Simulation summary

According to PBE0-D3(BJ), gaseous LaCp3(thf) (thf: tetrahydrofuran) has a shortest La-C bond length (center to ligand) of 2.816 Å, a longest La-C bond length, centre to ligand of 2.874 Å, an interatomic distance between the central lanthanum atom and the oxygen atom of the ligand of 2.631 Å, an intrinsic atomic orbital (IAO) charge of the central La atom of 1.10 e and a QTAIM atomic charge q(La) at the central atom of 1.91 e.

According to PBE0-D3(BJ), gaseous LaCp2(NH2) has a shortest La-C bond length (center to ligand) of 2.818 Å, a longest La-C bond length, centre to ligand of 2.826 Å, an interatomic distance between the central lanthanum atom and the nitrogen atom of the ligand of 2.268 Å, an intrinsic atomic orbital (IAO) charge of the central La atom of 1.20 e and a QTAIM atomic charge q(La) at the central atom of 1.96 e.

At the PBE0-D3(BJ) level, gaseous LaCp2(OiPr) shows a shortest La-C bond length (center to ligand) of 2.814 Å, a longest La-C bond length, centre to ligand of 2.837 Å, an interatomic distance between the central lanthanum atom and the oxygen atom of the ligand of 2.128 Å, an intrinsic atomic orbital (IAO) charge of the central La atom of 1.20 e and a QTAIM atomic charge q(La) at the central atom of 1.99 e.